1. Ta2NbWO8 in Imm2: r2SCAN calculated energy gap 0.0 eV
2. ZrSeTe in P-3m1: LDA (VWN) calculated energy gap 0.0 eV
3. ordered Hg₀.₂₅Mg₀.₇₅S₀.₅Se₀.₅ in Amm2: r²SCANh calculated energy gap 2.4 eV
4. Sr4As2O in I4/mmm: HSE06@PBE calculated energy gap 2.0 eV